{"formula": "amorphous InGaZnO4 of low density (4.75 g/cm³)", "case": "O atom (neighbours Zn at 2.08 Å (which has 4 O), In at 2.18 Å (6 O), In at 2.19 Å (5 O), In at 2.27 Å (5 O)), defect-free, quenched sample 3", "xc": "LAK ΔSCF on r2SCAN geometries", "remark": "not checked against measurements; a learned potential made the glass", "ΔBE(O 1s) relative to the O mean in the defect-free film [eV]": 0.02}